Formula & System & Theory & Remark & Infrared intensity I$_⊥$ (per cell, field perpendicular to the surface plane) [km/mol] \\
\hline
SiO$_2$(101) (α-cristobalite, 4.9 single silanols/nm²) & band of the umbrella of CH3 bonded to C (mixed with the wag of CH2 bonded to C and O; 2 modes per cell) at the reacting site after the step O-H* + SiMe3(OEt) → O-SiMe2(OEt)* + CH4, 1.6 nm² surface cell & rev-vdW-DF2 & not checked against measurements; the product may have lower forms & 0.8 \\